According to hybrid DFT (HSE06), Al4ZnAs4Se in #160 has a formation energy of -0.67 eV/atom.

At the DFT (LDA) level, the Ca-Ir-Ru-Au compound Ca4Ir4Ru3Au in #10 (remark: doubtful: it includes the strain energy of another functional's geometry) shows a formation energy of -0.27 eV/atom.